First-principles data

r²SCAN predicts that the (102) surface of ZrNiGe2 in P4/nmm has a work function Φ of 4.36 eV.

r²SCAN gives the (112) surface plane of Au4Ag2Sr in I4/mmm a work function Φ of 3.85 eV.

PBEsol gives the (211) surface plane of cubic MoBaO3 a work function Φ of 3.20 eV.

r2SCAN+rVV10 gives the (10-13) surface plane of Zn2Rh3Ti in P-3m1 a work function Φ of 4.71 eV.

r2SCAN+rVV10 predicts that the (10-13) surface plane of Al2CeGe2 in P-3m1 has a work function Φ of 4.05 eV.

r2SCAN+rVV10 predicts that the (110) surface plane of SnCu2Tl2Te4 in Ibam has a work function Φ of 4.68 eV.

r²SCAN predicts that the (10-14) surface plane of Al2Mo3Nb3 in R32 has a work function Φ of 4.09 eV.

r²SCAN predicts that the (100) surface plane of HT-PtTiGe in Pnma has a work function Φ of 3.66 eV.

r²SCAN predicts that the (0001) surface plane of Nb10Ge7 in P-31m has a work function Φ of 3.77 eV.

r²SCAN gives the (100) surface of PdInSb in F-43m a work function Φ of 4.50 eV.

r²SCAN gives the (001) surface of Mn4Al11 in P-1 a work function Φ of 4.32 eV.

r²SCAN gives the (001) surface plane of RuSrGe in P4/nmm a work function Φ of 2.35 eV.

optB86b-vdW gives the (20-1) surface plane of Ta2Te3 in C2/m a work function Φ of 4.79 eV.

PBEsol predicts that the (131) surface of TbNiGe2 in Cmcm (no spin) has a work function Φ of 4.16 eV.

r²SCAN predicts that the (100) surface of CaNi2SiP in P4/nmm (no spin) has a work function Φ of 3.97 eV.

r²SCAN gives the (10-12) surface plane of PbAuPr in P6_3/mmc a work function Φ of 3.71 eV.

r²SCAN predicts that the (101) surface of Ni5InAl2 in I4/mmm (no spin) has a work function Φ of 4.54 eV.

r²SCAN predicts that the (100) surface plane of Mn2YGeC in Cmcm has a work function Φ of 3.91 eV.

r2SCAN+rVV10 gives the (311) surface plane of Ga2Sc6O in Fm-3m a work function Φ of 3.48 eV.

r²SCAN predicts that the (021) surface plane of InNiO3 in Pnma has a work function Φ of 6.11 eV.

r²SCAN gives the (010) surface plane of InNiMg in Fddd (spin polarisation off) a work function Φ of 3.79 eV.

LDA predicts that the (001) surface of Zr3RuO in Cmcm has a work function Φ of 3.51 eV.

r²SCAN gives the (221) surface of V2C in Pbcn a work function Φ of 3.21 eV.

r²SCAN gives the (110) surface plane of Cu4HfMg in F-43m a work function Φ of 4.29 eV.